LAK predicts that an O vacancy in a stack of amorphous SiO2 between TaN(001) electrodes with 4.0 more O per nm² (5.9 Å from the electrode's outer plane at interface 1, in the amorphous SiO2, at a site bonded to 2 Si, 8.0×10¹³ per cm²) (remark: one site in one model) has a defect charge state q at the Fermi level of the electrode of 0.00 e and a number of electrons transferred from the defect to the electrode (Bader) of 0.00.
ωB97M-V//ωB97X-D3(BJ) predicts that the product complex (PC) for the ligand exchange MoI4(g) + Al(CH3)3(g) → Mo(CH3)I3(g) + Al(CH3)2I(g) (triplet state) (remark: not checked against measurements) has an enthalpy at 298 K with respect to the infinitely separated reactants of -109.0 kJ mol⁻¹.
DFT (r2SCAN) predicts that cation-codoped polar orthorhombic ZrO2 containing Ca (3.12% of cation sites) and Mo (3.12% of cation sites) (zero stress, single Zr30CaMoO64 SQS, homogeneous polarization switching via the tetragonal phase) (remark: not checked against measurements) has an energy barrier for polarization reversal of 25.3 meV per formula unit, a ΔE between final and initial polarization states, E_final − E_initial, with dopants kept on their original sites of -4.5 meV per formula unit and a switched charge density along c divided by two (P_s) of 49.5 μC/cm².
harmonic transition-state theory on optB88-vdW//rev-vdW-DF2 predicts that the reaction SiF2N(CH3)2* → SiFN(CH3)2* + F* on Si-terminated PtSi(011) (axes b < a < c) (remark: the same calculation in rev-vdW-DF2 missed its lab check on barriers) has a log10(k_1/s⁻¹), forward step, T = 200 °C of 2.9, a log10(k_1/s⁻¹), forward step, T = 300 °C of 4.7, a log10(k_1/s⁻¹), forward step, T = 400 °C of 6.0 and a log₁₀(k_−1/s⁻¹), reverse step, per site with θ = 1 for each reacting adsorbate, T = 300 °C of 4.3.